Computed values

[r²SCAN+rVV10] clean Ru(0001), imidazole adsorbed, simulation cell cross-section 1.01 nm²: shift in the slab cell's dipole moment caused by adsorption (positive end towards vacuum counted as positive) = 0.59 e Å, adsorbate-induced work function shift = -1.07 eV, shift in the adsorption energy due to zero-point vibrations = -0.02 eV, adsorption entropy ΔS_ads at 250 °C and 1 bar, harmonic approximation = -199 J/(mol K)
[r²SCAN+rVV10] clean W(110), H2 adsorbed on a full inhibitor layer of pyrrole (bound by pyrrole → C4H4N* + ½ H2; 4.7 per nm²), simulation cell cross-section 1.48 nm²: shift in the slab cell's dipole moment caused by adsorption (positive end towards vacuum counted as positive) = -0.04 e Å, adsorbate-induced work function shift = 0.05 eV, shift in the adsorption energy due to zero-point vibrations = 0.14 eV, adsorption entropy ΔS_ads at 250 °C and 1 bar, harmonic approximation = -122 J/(mol K)
[r²SCAN+rVV10] clean TiN(100), H2 adsorbed on a full inhibitor layer of trimethoxy(phenyl)silane (bound by SiPh(OMe)3 → SiC8H11O2* + CH3O*; 1.1 per nm²), simulation cell cross-section 1.78 nm²: shift in the slab cell's dipole moment caused by adsorption (positive end towards vacuum counted as positive) = 0.04 e Å, adsorbate-induced work function shift = -0.04 eV, shift in the adsorption energy due to zero-point vibrations = 0.12 eV, adsorption entropy ΔS_ads at 250 °C and 1 bar, harmonic approximation = -106 J/(mol K)